Calculated properties

With rev-vdW-DF2//r²SCAN+rVV10, we obtain for the reaction O-H* + Cu(dmap)2 → O-Cu(dmap)* + Hdmap (first ligand exchange; dmap = 1-dimethylamino-2-propoxo) on (0001)-oriented α-Al2O3 with a hydroxylated surface, 15.3 bridge-bonded OH per nm² (1.37 nm² surface cell) (remark: not checked against measurements) an E_ads before reaction (negative = bound) of -1.45 eV, an overall reaction energy, from separated reactants to separated products of 0.27 eV, an energy of the separated products relative to the separated reactants, at the best site found of 0.04 eV, an E_rxn with the gaseous product still adsorbed, relative to the separated reactants of -0.50 eV and an E_des of the gaseous product of 0.77 eV.
Calculations on the aqueous hydrolysis of the Si–N bond in the silicon nitride cluster model Si(NHSiH3)2(OH)–NHSiH3, assisted by acetic acid (1 M etchant, 3 more waters treated explicitly, associative channel) with ωB97M-V/SMD//B3LYP-D4 (remark: this method missed its lab check; ωB97M-V's Si-N barriers are far below those from measured etch rates) yield a gas-phase electronic contribution to ΔG‡ at 25 °C of 22.3 kJ/mol, an implicit solvation term in ΔG‡ (25 °C) of -36.3 kJ/mol, a ZPE correction to the activation free energy at 25 °C of 14.0 kJ/mol, a thermal enthalpy contribution to the Gibbs free energy of activation at 25 °C of -2.9 kJ/mol and a contribution of the entropy of activation to ΔG‡ at 25 °C (−TΔS‡) of 62.9 kJ/mol.
Calculations on near-interface C_O plus H in an a-Al2O3/a-InGaZnO4 stack (1.2 Å into the a-InGaZnO4 from interface 1) with TASK (remark: one site in one model; a metastable level in HSE06; includes a wider rearrangement of the stack; the same calculation in HSE06 missed its lab check) yield a Fermi level above the amorphous InGaZnO4 VBM at which charge states +4 and +3 have equal formation energy of 1.14 eV.
With RPBE ΔSCF on r²SCAN+rVV10 geometries, we obtain for a Ti atom (bonded to 4 I, and to Co and 3 Si of the surface) of intact adsorbed TiI4 on (111)-oriented CoSi2 with a bare surface ending in the atomic planes Si, Co, Si (surface concentration Γ = 0.91 nm⁻²) (remark: not checked against measurements; partly dissociated, with a bond stretched by over 18%; at best metastable, as a reacted form is lower; less sure for a transition metal in a compound) a core-level Ti 2p3/2 binding-energy shift (relative to Ti bonded to 4 I in gaseous titanium tetraiodide, after adding the adsorbate-free surface's work function) of -2.95 eV.
With r²SCAN+rVV10 with HSE06 band edges, we obtain for Cr on Sb's site in stibnite Sb2S3 [Pnma] (on the 4c site with 5 S neighbours at a mean 2.70 Å) (remark: such peaks were too low in GaN; this method missed its lab check on levels) a vertical emission energy for radiative hole capture by the -1 state of 0.87 eV.
Calculations on a regular In-O bond near the interface of Al2O3 on cation-terminated In0.5Ga0.5As(001) (0.5 Å into the amorphous Al2O3 from interface 1, the upper cation-terminated (001) face of In0.5Ga0.5As against Al2O3, total charge 0, reaction: among the atoms of In-O + HF, a step that breaks In-O and F-H and forms O-H) with RPBE (remark: one path at one site in one model; a more direct path may be much lower; not checked against measurements) yield a transition-state energy, E_TS, with the bare neutral site and HF in the gas phase as the energy zero of 1.19 eV.
Calculations on gaseous CoF2(OH) (name: difluoro(hydroxo)cobalt) with binary-encounter-Bethe (BEB) theory on G0W0 levels//ωB97X-D3(BJ) (remark: not checked against measurements) yield a Maxwellian electron-impact ionization rate coefficient at T_e = 2 eV of 3.8e-17 m³/s, a Maxwellian electron-impact ionization rate coefficient at T_e = 3 eV of 5.2e-16 m³/s, a Maxwellian electron-impact ionization rate coefficient at T_e = 5 eV of 5e-15 m³/s and a Maxwellian electron-impact ionization rate coefficient at T_e = 10 eV of 3.5e-14 m³/s.
Calculations on the aqueous cleavage of the In-O bond of In(OH)2(H2O)-OZn(OH)(H2O)2 (a cluster model of an oxide of In, Ga, Zn or Sn, such as IGZO or ITO) by HF with H3O⁺ (3 further explicit waters, etchant at 1 mol/L, its parts already together, a path on which the metal first binds the new group) with LC-ωPBE-D3(BJ)/SMD//B3LYP-D4 (remark: this method missed its lab check; includes the metal's uptake of water; the metal may hold too few waters; forms with a further bridge, which can be much lower, were left out) yield a ΔG(INT) relative to isolated reactants (bond unbroken, new metal-bound group other than H₂O, T = 25 °C) of -107.0 kJ/mol and a free energy of the second transition state (In–O bond breaking and hydrogen transfer) with respect to the isolated reactants at 25 °C of -63.1 kJ/mol.
With DFT (r2SCAN), we obtain for one P atom captured by the Al monovacancy in TiAl3 (titanium trialuminide) [I4/mmm] (most stable Al vacancy site, P with 4 Ti and 8 Al neighbors) (remark: not checked against measurements) a vacancy trapping energy of interstitial phosphorus neglecting zero-point energy (positive when trapping is favorable) of 4.45 eV and an E_b of interstitial P to the vacancy (with ZPE, E_b > 0 for attraction) of 4.46 eV.
Calculations on the aqueous [Te(C4H4O6)(OH)2(H2O)2] complex (octahedral, singlet, ligand bound by 1 alcohol O and 1 carboxyl O, protonated at alcohol O and carboxyl O; ligand, in any protonation state: L-tartrate) with ωB97M-V/SMD//B3LYP-D4 with 12 explicit outer waters yield a net intrinsic atomic orbital charge of the outer-sphere water molecules of 0.15 e.
With RPBE//r²SCAN+rVV10, we obtain for the reaction Ge2H6(g) + Cl* → GeH3* + GeH3Cl(g) (exchange with a surface group; the two bonds swap partners) at a surface Ge atom on Cl-covered Ge(001)-2×1 (2.56 nm² cell) (remark: not checked against measurements; a higher saddle may lie on the way; the saddle covers only a later part of the step; the saddle covers only part of the step) a reverse barrier from the adsorbed products of 2.07 eV.
With r²SCAN+rVV10, we obtain for the band of the symmetric Zr-C stretch of CH bonded to two C and Zr (mixed with the skeletal bend at Zr bonded to five C, two N and O; one mode per cell) at the reacting site after the step O-SiMe3* + ZrCp(NMe2)3 → O-Zr(C5H5)(NMe2)2* + SiMe3(NMe2) (earlier: SiMe3(NMe2) binds at O-H and loses NMe2 as HNMe2) on α-cristobalite SiO2(101) surface with 4.9 single silanol groups per nm² (cell area 1.6 nm²) (remark: the product may have lower forms; less sure, as it couples to atoms that were held) a contribution of the assigned motion to the band of 48 %.
With r²SCAN+rVV10, we obtain for a shorted capacitor of polar (Pca21) Hf0.5Zr0.5O2 (001) between O-ended IrO2(100) electrodes (8 cation planes thick, ordered alloy, rutile IrO2 strained to fit the film, abrupt single-domain model, polarization counted from cubic fluorite, with 1/2 O removed for each outermost cation at its top interface, polarized away from the top interface) (remark: not checked against measurements) an out-of-plane electric field in the film (negative when opposite to the polarization) of -5.4 MV/cm.
Calculations on an O atom (bonded to 2 In, 1 Ga and 1 Zn; 3.20 Å from the defect) at an O vacancy (charge +2; the missing O was bonded to 1 In and 3 Zn; nearest metals Zn at 2.2 Å, In at 2.3 Å, Zn at 2.3 Å, Zn at 2.9 Å and Zn at 3.7 Å) in amorphous oxide with a metal composition of In:Ga:Zn = 5:1:6 with LAK on r²SCAN geometries (remark: such values missed their lab check; a learned potential made the glass; includes a lasting rearrangement of the glass) yield an electric quadrupole coupling constant C_Q of the O-17 nucleus of -1.66 MHz.
With transition-state theory on r²SCAN+rVV10, we obtain for an isolated Sn adatom at a close-packed step edge of Ir(100) (remark: this method missed its lab check on barriers) an on-terrace surface-diffusion hopping rate per path at 25 °C of 0.34 s⁻¹, an on-terrace surface-diffusion hopping rate per path at 100 °C of 130 s⁻¹, an on-terrace surface-diffusion hopping rate per path at 250 °C of 120000 s⁻¹ and an on-terrace surface-diffusion hopping rate per path at 400 °C of 5.2e+06 s⁻¹.
Calculations on an O atom (bonded to 2 Ga and 1 Zn; 3.75 Å from the defect) at an O vacancy (charge +2; the missing O was bonded to 1 Ga and 3 Zn; nearest metals Ga at 2.0 Å, Zn at 2.1 Å, Zn at 2.6 Å, Zn at 2.7 Å and Ga at 3.2 Å) in amorphous Ga-Zn oxide (Ga:Zn = 1:5) with HSE06 on r²SCAN geometries (remark: such values missed their lab check; a learned potential made the glass) yield an electric quadrupole coupling constant C_Q of the O-17 nucleus of 5.44 MHz.
With rev-vdW-DF2, we obtain for Bi5 on S-deficient monolayer MoS2 (freestanding, one S vacancy per 16 top S sites) (lowest-energy structure found, unreacted with the surface) (remark: the same calculation in r2SCAN+rVV10 missed its lab check; each separated part has a vacancy of its own) an energy released per atom when isolated adatoms aggregate into the cluster (positive if exothermic) of -0.55 eV, a binding energy of one atom to the rest of the adsorbed cluster, relative to an isolated adatom (positive if bound) of -0.38 eV and a binding energy relative to separate adsorbed clusters of 3 and 2 atoms (positive if bound) of 1.51 eV.
With HISS, we obtain for N replacing O near the interface of an amorphous HfO2 layer on amorphous InGa3Zn2O8 (z = 1.5 Å into a-InGa3Zn2O8 (z = 0 at interface 1), bonding neighbors: 2 Ga, 1 Hf) (remark: one site in one model; a metastable level in HSE06; the glass itself may hold the carrier; a nearby site is lower; a lower state of another sort isn't counted; includes a wider rearrangement of the stack; not converged with the cell's size; an unsure charge correction; the same calculation in HSE06 missed its lab check) a Fermi level above the amorphous InGa3Zn2O8 VBM at which charge states +3 and +2 have equal formation energy of 3.12 eV.
With PBEsol ΔSCF on HSE06 geometries, we obtain for an O atom (bonded to 2 Si at 1.67 Å with an angle of 158°; 1.3 Å from the defect's centre; 0.4 Å into the Si0.75Ge0.25 from the Si0.75Ge0.25/SiO2 interface at the channel's upper face) at a Si vacancy (charge -1; spin moment 1 μB; 1.7 Å into the Si0.75Ge0.25 from the Si0.75Ge0.25/SiO2 interface at the channel's upper face) in a stack of HfO2/SiO2 on Si0.75Ge0.25(001) strained to Si (remark: atoms' shifts narrowly missed their lab check; one small model of the interface; the alloy is an ordered stand-in; atoms move off their sites; includes this model's interface dipole) an O 1s shift, initial-state part, relative to the mean line inside the defect-free amorphous SiO2 on the upper face of the channel of -0.20 eV and a final-state contribution to the O 1s core-level shift, referenced to the mean line in the defect-free amorphous SiO2 on the channel's upper face of -1.17 eV.
Calculations on the aqueous cleavage of the Ge-Si bond of GeH2(SiH3)-SiH3 (a cluster model of SiGe) by water (4 further explicit waters, in pure water, direct path with no adduct) with PBE0-D3(BJ)/SMD//B3LYP-D4 (remark: this method missed its lab check; a structure keeps a stray imaginary mode; ωB97M-V's barriers for Ge and SiGe are far above those from measured etch rates) yield an activation free energy at 25 °C (largest rise from the reactants or any earlier minimum) of 198.0 kJ/mol and a log10 of the pseudo-first-order Eyring rate constant per bond in s⁻¹ at 25 °C in pure water of -21.9.
Calculations on a substitutional Nb impurity at the Y site (NbY) in Y3Al5O12 garnet with hybrid DFT (HSE06) (remark: less sure for a partly filled d or f shell; the host's gap may be too narrow) yield a (+/2+) double donor level above the valence band of 2.67 eV, a (+/2+) double donor level below the conduction band of 3.62 eV, a (0/+) donor level above the valence band of 4.16 eV and a (0/+) donor level below the conduction band of 2.12 eV.
With PBEsol on HSE06 geometries, we obtain for a Mg–Mg defect pair (MgSi–MgSi) in 4H-silicon carbide (4H polytype, charge -1, spin 3/2, on the hexagonal site of Si and the quasi-cubic site of Si, about C1 symmetry, nucleus: Si with 4 C at 1.81 to 1.89 Å, 3.89 Å from the atom with the most spin) (remark: the isotropic part lacks core polarization) an A_iso(²⁹Si) of 6.85 MHz and a ²⁹Si anisotropic hyperfine parameter b (with A∥ = a + 2b) of -0.41 MHz.
With rev-vdW-DF2//r²SCAN+rVV10, we obtain for the reaction H(surface) + 1/2 I2(g) → I(surface) + 1/2 H2(g) on partially I-substituted Si(110):H (one H per top Si atom, 0.8 H nm⁻² exchanged for I) (1.25 nm² surface cell) (remark: r2SCAN+rVV10 missed its lab check on metals) an average reaction energy from zero to this coverage of -0.89 eV.
Calculations on a substitutional Mo impurity at the Ta site (MoTa) in tantalum nitride Ta4N5 [I4/m] with DFT (r2SCAN) yield a net Bader charge of molybdenum of 1.43 e, a μ(Mo) of 0 Bohr magnetons, a defect relaxation volume of -0.7 Å³ and a shortest molybdenum-nitrogen distance of 2.12 Å.
With DFT (r2SCAN), we obtain for an In atom (bonded to 6 O at 2.09 to 2.52 Å) in In-Ga-O in the amorphous phase (In:Ga at. ratio 1:5) (pristine, quenched model 5) (remark: such values missed their lab check, which had only other elements; a learned potential made the glass) an indium-115 quadrupolar coupling C_Q of 243 MHz and an asymmetry parameter η of the electric field gradient tensor of 0.24.
With DFT (r2SCAN), we obtain for an O atom (bonded to 3 In and 1 Zn at 1.92 to 2.26 Å) in In-Zn-O in the amorphous phase (In:Zn at. ratio 2:1) (pristine, quenched model 5) (remark: such values missed their lab check; a learned potential made the glass) an electric quadrupole coupling constant C_Q of the O-17 nucleus of -1.77 MHz and an asymmetry parameter η of the electric field gradient tensor of 0.88.
Calculations on a single Al adatom on W(110) under 1.5% of biaxial compression with RPBE (remark: not checked against measurements) yield a hopping diffusion barrier E_hop along the lowest-barrier direction of 0.512 eV.
Calculations on interstitial H near the interface of SiO2 on the polar faces of Al0.25Ga0.75N (3.6 Å into the amorphous SiO2 from interface 2, the N face, (000-1), of Al0.25Ga0.75N against SiO2, bonded to 1 O at charge +1, bonded to 1 Ga at charge -1) with hybrid DFT (HSE06) (remark: one site in one model) yield a net spin magnetic moment in charge state +1 of 0.00 Bohr magnetons, a d(H–O), shortest bond of the H atom, q = +1 of 0.982 Å and an IAO partial charge on H (charge state +1) of 0.41 e.
Calculations on a Zn atom (bonded to 4 O; 3.79 Å from the defect) at an O vacancy with one H 3.7 Å away (charge -1; as H on metal; the missing O was bonded to 1 In and 2 Zn; the metals nearest to the vacant site are In at 1.7 Å, Zn at 1.8 Å, Zn at 1.9 Å, Zn at 2.5 Å and Zn at 3.2 Å) in InGaZnO4 in a low-density amorphous state at 5.24 g/cm³ with DFT (r2SCAN) (remark: not checked against measurements; a learned potential made the glass; metals trap two of the electrons, and in HSE06 such forms are almost never as stable as charge +1; without the cell's charged background, about 0.2 eV higher per unit of positive charge; with the core hole its sign may differ) yield an initial-state Zn 1s core-level shift (CLS) from the mean Zn binding energy in the defect-free film of -0.21 eV and a change in the atom's initial-state Zn 1s binding energy on introducing the defect of 0.02 eV.
Calculations on ZnSe (F-43m) with Cl on 6.25% of the Se sites (1.4×10²¹ cm⁻³) (periodic array of neutral dopants, at the undoped r2SCAN lattice, no spin-orbit coupling) with LAK on r²SCAN geometries (remark: not checked against measurements) yield a calculated host bandgap before doping of 2.324 eV.
With optB88-vdW//rev-vdW-DF2, we obtain for SiHI2/Si-terminated Mo3Si(110) with an Cl precoverage of 4.4 nm⁻² (surface cell area 1.35 nm²) (remark: the same calculation in rev-vdW-DF2 missed its lab check on clean surfaces; the layer rearranges into a higher form than its reference, and a lower one may exist) a formation energy (gas-phase references: HI, SiH4, H2) of -3.46 eV.
With r²SCAN+rVV10 with PBEsol's Born charges and ε∞, we obtain for the 16-formula-unit anatase TiO2 supercell with 1 S substituted for O (stress-free, space group P1, the ideal anatase cell's axes a ≤ b, single domain at 0 K and fixed strain) (remark: this method missed its lab check; functionals give different space groups; the cell is polar, so this may be a frozen ferroelectric's response) a smallest principal value of the zero-frequency dielectric tensor of 29.2, a middle eigenvalue of the static dielectric tensor of 48.6 and a largest principal component of the total (electronic + ionic) static dielectric tensor of 75.4.